Relaxed structures from a DFT study of interstitial O near the interface of amorphous Al2O3 on amorphous InGaZnO4

They can include metastable forms and reference structures, such as a clean host or a free molecule. Learned potentials proposed many of the starting structures, and made any amorphous part.

A periodic cell (Al104Ga40In40O317Zn40), relaxed in HSE06:
541
Lattice="11 11 0 -11 11 0 0 0 25.6374" pbc="T T T"
O 7.582 9.438 0.243
O -3.402 9.519 0.234
O 0.28 9.924 0.223
Ga -2.677 14.744 0.277
O 0.278 20.898 0.287
Ga -2.702 3.823 0.43
In 2.585 3.943 0.532
In 2.608 14.952 0.472
O 5.698 7.168 0.627
Zn 6.887 11.199 0.636
Zn -4.083 11.274 0.646
O -5.285 7.235 0.667
Zn -7.432 11.539 0.678
Zn 3.551 11.527 0.673
O -2.002 16.32 1.039
Ga -5.303 5.338 1.109
In -7.408 7.527 1.066
In 3.584 7.517 1.07
O 1.403 7.718 1.114
In -1.578 9.091 1.065
Ga -5.312 16.297 1.088
In -0.025 17.12 1.132
O 1.408 18.696 1.112
In -1.586 20.067 1.089
O -1.976 5.367 1.197
In -0.017 6.147 1.158
O -5.154 14.237 1.18
O 5.842 14.186 1.178
O 3.837 5.399 1.32
O 3.848 16.407 1.269
O -7.644 9.801 1.589
O 3.346 9.77 1.551
O 3.064 13.206 1.612
O -1.904 13.682 1.597
Zn 0.005 13.881 1.595
O -1.936 2.691 1.674
Zn -0.024 2.883 1.69
O 0.411 11.958 1.712
O -7.918 13.194 1.653
O 0.389 0.955 1.795
Zn 1.473 9.649 1.824
Zn -9.515 9.61 1.857
O 0.94 4.477 2.191
O 5.719 11.268 2.231
O 0.942 15.458 2.161
O -5.192 11.295 2.308
O -1.3 7.577 2.543
O -2.163 10.579 2.498
O -1.325 18.495 2.524
O 8.842 10.508 2.581
Ga -5.191 13.112 2.571
Ga 5.827 13.056 2.564
O -4.607 5.552 2.882
O -4.595 16.572 2.867
Zn -2.544 16.77 2.897
Zn -2.505 5.835 3.038
O -6.685 7.693 3.071
O 4.348 7.707 3.078
Ga -0.594 11.301 3.089
Ga 10.404 11.262 3.169
In 4.341 9.882 3.413
Ga 2.882 13.007 3.413
O 0.452 9.742 3.503
In -6.701 9.868 3.468
Ga -8.142 13.004 3.45
Zn -2.138 13.85 3.506
O 0.44 20.68 3.513
Zn -2.157 2.805 3.591
O 1.108 6.722 3.718
O 1.11 17.687 3.676
O 7.164 12.949 3.827
O -3.824 13.044 3.807
O 4.633 13.637 3.883
O -6.389 13.665 3.891
Ga 1.389 15.847 3.941
Ga 1.371 4.872 3.979
Ga -0.199 7.995 3.963
Zn 5.041 15.636 4.01
Zn -5.984 15.685 3.995
Ga -0.225 18.92 3.953
In -3.592 10.91 4.131
O -8.072 11.329 4.14
O 2.949 11.324 4.076
O -1.704 15.549 4.24
O -1.672 4.492 4.321
Zn 2.939 7.111 4.278
In -4.963 7.315 4.276
In 6.069 7.348 4.318
In 7.504 10.877 4.286
O 1.675 13.981 4.346
Zn 2.914 18.093 4.267
O 1.644 2.994 4.36
O -4.931 9.373 4.384
O 6.091 9.407 4.385
O -0.866 12.46 4.486
O -0.893 1.416 4.567
O 3.225 5.167 4.576
O 3.247 16.157 4.553
O -3.07 6.867 4.972
Zn -9.358 10.133 5.038
Zn 1.679 10.183 5.03
O -7.978 8.804 5.129
O 3.016 8.822 5.138
O -3.075 17.93 5.083
O -2.233 10.066 5.506
Ga 5.722 13.35 5.525
Ga -5.297 13.395 5.511
O 6.213 15.147 5.542
O -4.822 15.196 5.535
Zn 0.105 2.923 5.659
O 8.831 10.085 5.694
Zn 0.145 13.939 5.66
O -0.312 19.063 5.737
O -0.355 8.11 5.756
O 0.874 15.877 5.848
O 0.857 4.894 5.888
O -4.424 11.867 5.934
In -2.748 4.981 5.987
O 6.639 11.868 6.027
In -2.732 16.012 5.951
O -5.89 6.81 6.121
O 5.058 6.823 6.112
In 2.801 15.002 6.341
In 2.784 4.016 6.375
In -1.203 11.525 6.496
In -2.334 8.221 6.56
O -6.867 13.303 6.585
O 4.133 13.289 6.563
Zn 0.287 6.528 6.719
O -10.09 10.708 6.745
O 0.853 10.724 6.718
Zn 0.327 17.497 6.721
In -2.246 19.212 6.689
In 9.851 11.506 6.756
In -7.084 8.262 6.936
In 3.904 8.293 6.946
O -1.251 13.581 7.035
O -1.274 2.602 7.098
Zn -8.26 11.907 7.097
Zn 2.749 11.91 7.125
O 1.486 2.528 7.181
O 1.502 13.519 7.179
O -6.813 10.36 7.299
O 4.18 10.38 7.322
Zn -5.36 5.379 7.411
O -1.609 6.306 7.37
Zn -5.358 16.37 7.361
O -1.548 17.228 7.371
O 1.739 7.672 7.617
O 1.817 18.632 7.589
In -4.625 10.804 7.664
O -3.565 4.44 7.822
O -3.937 8.794 7.792
O 7.06 8.79 7.834
In 6.436 10.808 7.761
O -3.555 15.413 7.775
Ga 0.832 9.289 7.908
Ga 0.873 20.232 7.885
O 3.989 4.476 8.01
O 3.984 15.478 7.977
O -2.559 11.406 8.143
O 8.464 11.41 8.379
In -2.907 13.54 8.492
Ga 4.39 13.712 8.535
O -0.831 19.874 8.469
O -0.854 9.052 8.645
O 6.057 12.894 8.626
In 8.067 13.567 8.555
Ga -6.594 13.693 8.556
O -4.92 12.886 8.655
In 0.234 3.034 8.796
In 0.261 14.012 8.803
Zn -2.446 5.539 9.026
O -6.775 8.303 9.035
O 4.207 8.301 9.045
Zn -2.419 16.475 9.005
O -7.66 12.136 9.088
O 3.328 12.167 9.113
O 5.917 6.087 9.249
Ga -7.101 10.19 9.191
Ga 3.888 10.197 9.201
O -5.079 6.095 9.304
O -9.014 9.729 9.34
O 1.98 9.754 9.346
O -0.028 1.038 9.367
O -0.03 12.087 9.536
Zn 2.238 7.552 9.572
In -4.689 8.132 9.642
In 6.308 8.107 9.648
O -1.548 14.765 9.627
Zn 2.272 18.565 9.574
O -1.54 3.84 9.674
O -5.285 10.371 9.787
O 5.671 10.394 9.843
In -1.632 10.927 9.983
O 1.681 14.895 10.009
O 1.6 3.916 10.056
Zn -9.336 11.516 10.055
Zn 1.67 11.503 10.126
Ga -1.012 18.901 10.056
O -2.679 7.082 10.234
Ga -1.009 7.915 10.153
O -2.665 18.027 10.196
Ga 4.678 5.279 10.31
O 0.465 6.903 10.416
In 9.398 11.187 10.384
O -6.537 14.426 10.377
O 4.525 14.418 10.368
Ga 4.715 16.277 10.407
O 0.492 17.925 10.377
Zn 6.032 12.319 10.532
Zn -4.858 12.229 10.55
O -2.913 12.498 10.578
O 7.955 12.713 10.635
O 3.195 6.38 10.752
O 3.232 17.416 10.778
Ga 2.825 3.047 11.2
Ga 2.87 14.02 11.193
O -1.276 20.33 11.241
O -1.246 9.384 11.307
In 1.21 16.332 11.589
In -1.867 3.003 11.739
In 1.107 5.3 11.661
O -8.855 12.42 11.662
O 2.168 12.417 11.702
In -1.8 13.85 11.705
O 3.383 9.317 11.834
O -7.599 9.362 11.835
Ga 4.212 7.484 11.948
O 5.897 8.435 11.926
Zn -3.455 17.253 11.928
O 5.422 5.898 11.989
Zn -3.481 6.351 12.009
Ga -6.763 7.513 11.992
O -5.1 8.473 11.961
O -5.553 5.915 12.062
O -5.762 12.232 12.224
O 5.225 12.192 12.242
O -0.058 14.713 12.236
Zn 5.013 10.293 12.341
O -0.918 0.944 12.354
O -0.03 3.55 12.377
Zn -6 10.338 12.403
O -2.899 15.504 12.373
O -2.863 4.633 12.507
O 2.872 15.263 12.514
O 2.743 4.221 12.595
O -0.895 12.101 12.772
Ga 0.836 1.245 12.915
Ga 0.929 12.262 13.036
Ga -1.202 19.913 13.041
Ga -1.223 8.957 13.107
O -2.722 7.801 13.225
O -2.694 18.736 13.197
Ga -8.714 9.12 13.303
Ga 2.263 9.064 13.299
Zn 4.319 4.903 13.394
O 0.512 8.26 13.429
O 0.546 19.276 13.393
O 3.253 7.3 13.481
Zn 4.375 15.89 13.483
O 3.27 18.365 13.519
O 0.332 5.615 13.611
Ga 6.004 12.989 13.65
O 0.622 16.614 13.627
Ga 6.678 8.387 13.735
Ga -5.088 13.059 13.681
O 7.861 13.178 13.707
Ga -4.329 8.469 13.796
O -9.508 10.76 13.836
O -3.239 13.195 13.784
O 1.512 10.719 13.852
O 6.265 10.141 14.032
O -5.146 14.868 14.014
Al 0.057 15.009 14.021
Al -3.248 15.053 14.039
Al -3.288 4.099 14.131
O -4.758 10.23 14.063
O 5.882 14.773 14.069
Al -0.044 3.968 14.171
O 0.979 13.532 14.311
O 0.484 2.2 14.438
O 9.518 9.996 14.503
O -1.548 9.966 14.586
Al 0.679 17.987 14.624
Al 0.547 6.952 14.654
In -1.714 12.09 14.779
In 9.386 12.129 14.77
O -1.555 14.834 14.819
O -1.679 3.768 14.979
O -3.524 16.562 15.025
O -3.585 5.603 15.11
O 3.064 9.187 15.076
O -7.944 9.252 15.096
O 5.733 7.547 15.184
O -5.308 7.693 15.22
O 4.093 5.658 15.345
Al -7.325 7.536 15.325
Al 3.591 7.459 15.297
O 5.352 12.402 15.31
O -5.714 12.468 15.354
O 4.165 16.704 15.383
O -0.797 18.255 15.538
O -0.86 7.256 15.645
Al 1.899 10.411 15.588
Al -9.131 10.451 15.588
Al 6.202 10.879 15.63
O 1.926 6.718 15.68
Al -4.831 10.968 15.665
O 1.995 17.78 15.733
O 3.02 3.332 15.778
O 3.05 14.4 15.786
Al -5.188 16.64 15.767
O 0.709 4.236 15.882
Al -1.189 19.987 15.948
Al 2.421 4.995 16.041
Al -5.163 5.649 15.976
Al -1.226 8.991 16.044
Al -2.342 17.489 16.006
Al 1.292 2.497 16.111
Al 1.375 13.536 16.054
O 0.67 15.286 16.084
Al 2.461 16.06 16.081
Al -2.425 6.496 16.167
O 7.848 11.317 16.163
O -3.197 11.361 16.222
O 2.154 11.976 16.248
O 8.184 8.249 16.311
O 0.424 9.672 16.329
O -8.872 11.982 16.316
Al 4.55 13.687 16.306
O -2.861 8.291 16.377
Al -6.443 13.755 16.397
O 0.415 20.674 16.366
O -0.486 12.904 16.451
Al -1.17 14.614 16.646
O -0.605 1.908 16.655
O 5.515 9.686 16.727
Al -1.425 3.56 16.809
O -5.509 9.825 16.803
O -5.276 15.082 16.767
Al 6.504 8.165 16.891
Al -4.547 8.283 16.925
O 5.631 15.042 16.868
O -2.917 13.863 17.225
O -2.045 16.184 17.183
O -1.981 5.207 17.274
O 3.903 7.63 17.262
O -7.047 7.718 17.292
O -4.347 17.35 17.331
O -4.43 6.507 17.39
O 7.953 13.758 17.459
O 2.7 10.137 17.64
Al -3.726 15.373 17.592
O -8.303 10.189 17.724
O 4.252 12.714 17.732
O 2.405 5.184 17.827
Al 4.163 9.279 17.786
Al 7.909 12.025 17.768
Al -3.113 12.212 17.767
O 2.535 16.233 17.85
Al -6.834 9.362 17.86
O -6.763 12.932 17.91
Al 0.947 9.606 18.027
O 1.551 13.588 18.023
O 1.487 2.599 18.054
Al 2.568 12.003 18.058
Al -8.426 12.059 18.148
Al 6.8 14.851 18.146
Al 0.963 20.585 18.08
Al 2.656 6.851 18.289
Al 2.755 17.899 18.332
O 1.32 7.961 18.487
O -0.834 9.174 18.53
O -0.662 14.544 18.483
Al -0.173 1.791 18.63
O -0.703 3.56 18.557
O 6.472 11.347 18.553
Al -0.113 12.824 18.607
Al 1.18 15.316 18.634
O 1.386 18.953 18.574
O -0.788 20.084 18.624
Al 1.097 4.288 18.728
O 6.714 8.443 18.678
O -4.3 8.586 18.721
O -4.527 11.617 18.654
O -1.684 11.872 18.745
O -10.167 11.209 18.834
O 0.866 11.228 18.79
O 9.282 11.771 18.814
O 0.147 16.752 18.948
Al -1.591 5.141 19.146
O 0.149 5.794 19.091
Al -3.815 6.862 19.108
Al -3.792 17.75 19.131
Al -0.338 7.526 19.224
Al -1.527 16.058 19.215
O -2.065 6.938 19.262
Al 5.048 12.287 19.256
O -3.538 15.771 19.314
O -2.052 17.835 19.343
Al -0.289 18.444 19.308
O -3.579 4.919 19.378
Al -5.924 12.568 19.457
O 5.79 13.943 19.456
O -6.476 9.42 19.648
O 4.532 9.353 19.598
Al -1.539 10.363 19.643
Al 9.491 10.27 19.702
Al 6.389 9.892 19.772
Al -4.639 10.049 19.796
O 3.335 11.833 19.797
O 3.402 6.715 19.9
O -7.709 11.946 19.9
O 3.539 17.759 19.924
O 5.917 6.396 20.324
O 1.97 15.241 20.32
O 0.391 1.907 20.43
O 1.83 4.172 20.404
O 0.498 12.955 20.408
O -5.06 13.864 20.438
O -4.962 6.562 20.469
O 7.986 10.09 20.509
O -3.02 10.237 20.503
Al 4.786 7.741 20.701
Al -10.05 11.212 20.721
Al 0.966 11.235 20.687
O 6.504 14.036 20.698
Al -6.152 7.87 20.754
O 2.044 9.773 20.824
O 5.625 11.509 20.811
Al -4.883 15.654 20.788
O -1.315 4.821 20.907
O -8.938 9.787 20.88
Al -7.268 10.546 20.95
Al 3.72 10.46 20.901
O -5.462 11.434 20.876
O -1.223 15.706 20.947
Al -4.703 4.886 21
Al 2.872 5.462 21.031
O 0.026 7.691 20.956
Al 3.021 16.493 21.034
O 0.111 18.492 21.038
O -0.577 10.46 21.071
O -0.569 21.382 21.134
O 6.13 8.803 21.421
Al 1.168 2.962 21.539
O -4.846 8.93 21.493
Al 1.362 14.017 21.453
O 4.316 4.611 21.643
Al -0.094 6 21.6
O 4.481 15.599 21.634
Al 1.621 8.216 21.755
Al -4.441 12.728 21.802
Al 0.083 16.779 21.806
Al 1.67 19.192 21.794
Al 6.709 12.586 21.922
O 1.672 6.283 22.037
O -7.388 8.248 22.03
O 3.56 8.185 21.987
Al 7.571 9.56 22.134
Al -3.408 9.692 22.133
O 1.864 17.284 22.112
O -2.768 13.379 22.222
O -3.825 15.882 22.284
O 8.353 13.316 22.385
Al -2.145 15.212 22.376
Al -1.935 4.183 22.455
O -3.665 4.917 22.46
O -10.015 11.519 22.535
O 1.026 11.508 22.498
O 2.765 13.464 22.468
O -8.404 13.544 22.597
O 0.505 14.994 22.612
O 0.066 3.711 22.672
O 3.87 10.908 22.688
Al -0.391 10.287 22.85
O -7.15 10.999 22.758
Al -6.904 14.42 22.938
Al 4.213 14.379 22.911
Al -0.392 21.268 22.91
O -1.942 9.125 22.974
O 9.047 9.072 23.006
O 6.938 11.03 22.974
O -4.007 11.176 23.01
O -1.145 6.026 23.054
O 5.663 13.398 23.131
O -5.424 13.457 23.114
O -1.191 16.938 23.089
O 0.759 8.895 23.266
Al -8.558 11.894 23.336
Al 2.496 11.867 23.277
O 0.772 19.886 23.299
O 5.024 6.425 23.589
O -5.884 6.478 23.626
Al -6.818 7.92 23.645
Al 4.132 7.88 23.616
Al 5.32 10.78 23.704
Al -5.656 10.868 23.717
Al -4.425 16.752 23.712
Al -4.331 5.805 23.833
Al -1.685 7.52 23.76
Al -2.323 12.722 23.827
Al -1.705 18.457 23.768
Al 8.79 12.796 24.019
O -1.003 11.553 24.143
O 5.356 9.088 24.227
O -1.673 14.541 24.159
O -3.416 18.157 24.173
O -3.359 7.228 24.261
O -5.628 9.169 24.256
O 10.028 11.534 24.264
Al 0.116 14.925 24.294
O -1.707 3.593 24.402
Al 0.095 3.886 24.396
O 2.821 8.025 24.744
O -6.944 14.511 24.706
O 4.105 14.48 24.672
O 2.849 19.047 24.761
O 2.16 11.531 24.929
Al 1.047 8.411 25.004
O -8.86 11.514 24.986
Al 5.717 13.582 25.041
Al -5.287 13.688 25.014
Al 1.057 19.403 25.025
O -4.306 15.6 25.091
O -4.251 4.686 25.227
O 1.022 5.112 25.206
O -0.711 7.684 25.233
Al 6.563 8.201 25.19
Al -4.43 8.274 25.219
O -5.804 11.848 25.204
O 5.155 11.777 25.162
O 7.485 12.89 25.219
O -3.494 12.985 25.159
O 1.019 16.118 25.2
O -0.723 18.668 25.232
O 0.582 13.564 25.305
O 0.597 2.553 25.416
Al 0.453 11.746 25.474
Al 0.454 0.726 25.57
